First-principles data

compound & space group & functional & enthalpy of formation [eV per atom] \\
\hline
CoRh$_2$Se$_3$S & R$\bar{3}$m & r2SCAN meta-GGA & -0.43 \\